ωB97M-V//PBE0-D3(BJ) run on the gas-phase reaction GeMe2(OMe)2 → GeMe2(OMe) + OMe (remark: not checked against measurements) finished: bond dissociation enthalpy at 298 K = 388.1 kJ/mol, Gibbs energy of reaction at 298 K and 1 bar = 334 kJ/mol, Gibbs energy of reaction at 500 K and 1 bar = 296 kJ/mol, Gibbs energy of reaction at 700 K and 1 bar = 258 kJ/mol